Calculated properties

Q: What does r²SCAN+rVV10 on r²SCAN geometries give for the recoil ejection of ZrBr3 from the surface of (-111) surface of monoclinic ZrO2, originally clean, then Br-substituted (O replaced by 2 Br, 6.8 per nm²) (T = 0 K, supercell area 1.33 nm², outward normal recoil of the whole ZrBr3 species, with its Zr atom 2.12 Å deeper than the topmost atom and 3 Zr–Br bonds to the surface) (remark: not checked against measurements)?
A: The frozen-fragment dissociation energy for loss of neutral ZrBr3 is 4.94 eV.

Task: estimate the RPBE on r²SCAN geometries result for the recoil ejection of SiHF from the surface of H-terminated Si(110) (one H per surface Si) after addition of 0.8 HF per nm² (COM kick to SiHF along the outward normal, 2 Si-Si bonds to slab, group's Si at depth 1.45 Å from topmost atom, A_cell = 1.25 nm², T = 0 K) (remark: the same calculation in r2SCAN missed its lab check on differences between elements' cohesive energies).
Answer: frozen-fragment dissociation energy for loss of neutral SiHF 4.04 eV

Q: What does HSE06 give for Na on Sr's site next to Na on Sr's site in tetragonal SrTiO3 [I4/mcm] (charge -1, spin 1/2, about C1 symmetry, nucleus: Na with 11 O at 2.60 to 2.97 Å, part of the defect, 6.19 Å from the atom with the most spin) (remark: this charge is never the stable one; some of the distortion may be the host's own; the isotropic part lacks core polarization)?
A: The isotropic ²³Na HFCC is 0.00 MHz and the ²³Na dipolar hyperfine coupling T (A∥ = a_iso + 2T) is 0.08 MHz.

Q: What does r²SCAN+rVV10//rev-vdW-DF2 give for the reaction Ti(CH3)Cl3* → Ti(CH3)Cl2* + Cl* on N/Ti-terminated TiN(100) (remark: this method puts whole depositions too far uphill)?
A: The reaction energy with each species adsorbed separately is 0.93 eV.

Q: What does PW6B95-D3(BJ)//ωB97X-D3(BJ) give for the reactant-side complex (gas-phase oxidative addition, RhH(PF3)3 + N2H4 → RhH(NH2)2(PF3)3) (singlet state) (remark: not checked against measurements)?
A: The enthalpy at 298 K with respect to the infinitely separated reactants is -64.2 kJ mol⁻¹.

Task: estimate the rev-vdW-DF2 result for an ordered monolayer of the sulfonic acid C18H38O3S (R-SO3H → RSO3* + H*, R = octadecyl, H* on a surface anion) on bare MgO(100) (3.79 molecules per nm², 1 per cell) (remark: this kind of calculation missed its lab check; such changes were mostly too negative).
Answer: WF shift vs. uncoated substrate (flat-band vacuum-level step) 0.84 eV

Task: estimate the DD-r²SCAN result for Zn on the Ge site (ZnGe) in rutile GeO2 (total magnetization (μB): 1 for q = -1, 0 for q = -2) (remark: such barriers missed their lab check, and real ones can be far lower).
Answer: electron capture barrier E_b (classical, CCD, initial charge state q = -1) 2.08 eV, classical activation energy for hole capture at charge -2, from the CC diagram 0.21 eV and Marcus barrier for hole capture in charge state -2 0.16 eV

Q: What does B3LYP-D4/C-PCM give for the second intermediate of Ge-Si bond cleavage by F⁻ in water, computed on the GeH2(SiH3)-SiH3 cluster model of SiGe (6 further explicit waters, etchant at 1 mol/L, direct path with no adduct; at this point: with the bond broken and a new group on the center)?
A: The interatomic distance r(Ge-Si) for the bond to the departing group is 4.967 Å.

Task: estimate the binary-encounter-Bethe (BEB) theory on G0W0 levels//ωB97X-D3(BJ) result for gaseous In(OiPr)2 (name: diisopropoxoindium) (remark: not checked against measurements).
Answer: electron-impact ionization rate constant (Maxwellian EEDF, T_e = 2 eV) 6.9e-16 m³/s, electron-impact ionization rate constant (Maxwellian EEDF, T_e = 3 eV) 5.2e-15 m³/s, electron-impact ionization rate constant (Maxwellian EEDF, T_e = 5 eV) 3.3e-14 m³/s and electron-impact ionization rate constant (Maxwellian EEDF, T_e = 10 eV) 1.7e-13 m³/s

Q: What does ωB97M-V//ωB97X-D3(BJ) give for the gas-phase protolysis MoHCp2(OH) + H2O → MoCp2(OH)2 + H2?
A: The κ_Eck at 100 °C for the highest-lying TS is 2.8, the κ_Eck at 200 °C for the highest-lying TS is 1.8, the κ_Eck at 300 °C for the highest-lying TS is 1.5 and the κ_Eck at 400 °C for the highest-lying TS is 1.3.

Task: estimate the PBEsol result for (Ta, N) co-substituted perovskite BaTiO3 (1 Ta on Ti sites and 1 N on O sites per 8 formula units) (lowest-energy configuration found, zero stress, space group Cm, pseudocubic axes with a ≤ b ≤ c) (remark: not checked against measurements; includes local shifts around the defects).
Answer: mean polar off-centring of titanium along the a axis 0.088 Å, polar displacement parallel to b averaged over titanium sites 0.088 Å and site-averaged Ti polar displacement δ_c 0.118 Å

Task: estimate the ωB97M-V/C-PCM//B3LYP-D4 with no outer waters and a literature proton hydration energy result for the aqueous equilibrium [Pd(C3H2O4)(H2O)2] ⇌ [Pd(C3H2O4)(OH)(H2O)]⁻ + H⁺ (ligand, in any protonation state: malonate) (remark: the same calculation in ωB97M-V/SMD missed its lab check).
Answer: negative base-10 logarithm of the acid dissociation constant at 25 °C 3.8

Task: estimate the r²SCAN + transition-state theory with r²SCAN vibrations result for NiSi [Pnma] (stoichiometric crystal) (remark: this method missed its lab check on diffusion in compounds; a lower path may exist).
Answer: ΔV* for Ni diffusion ∥ a (net transport, not tracer) 0.69 atomic volumes

Q: What does r²SCAN+rVV10 give for the band of the S-H stretch of weakly hydrogen-bonded SH bonded to Ge (3 modes per cell) on Ge(100)-(2×1), with one SH and one H on each dimer, and every SH on the same side of the row (1.3 nm² cell) (remark: not checked against measurements)?
A: The IR intensity per cell from the dynamic dipole normal to the surface is 0.5 km/mol.

Task: estimate the LC-ωPBE-D3(BJ)/SMD//B3LYP-D4 result for hydrolytic cleavage of the silicon–germanium bond of the SiGe model compound SiH(GeH3)(OH)-GeH3 facilitated by aqueous NH3 (3 extra explicit H2O, [etchant] = 1 M, associative pathway) (remark: this method missed its lab check).
Answer: Gibbs free energy of the reactant complex relative to the separated reactants at 25 °C 15.0 kJ mol⁻¹, ΔG_TS1 referenced to the separate reactants (Si–O bond making and H transfer, T = 25 °C) 51.5 kJ mol⁻¹, Gibbs energy change from the separated reactants to the first intermediate (adduct) at 25 °C 48.7 kJ mol⁻¹, second-intermediate free energy referenced to the free reactants (bond broken, entering group bonded to the centre, 25 °C) 27.9 kJ mol⁻¹, ΔG(TS3, H transfer) vs. separated reactants at 25 °C 35.5 kJ mol⁻¹ and ΔG of the product complex vs. separated reactants (25 °C) -62.5 kJ mol⁻¹

Task: estimate the optB88-vdW//rev-vdW-DF2 result for the reaction CpH* → (Cp)* + H* on Al/Cu-terminated θ-CuAl2(101) (remark: the same calculation in rev-vdW-DF2 missed its lab check).
Answer: activation barrier relative to the adsorbed reactant 0.57 eV and transition-state level on the energy profile, with the gas-phase reactant as zero -0.12 eV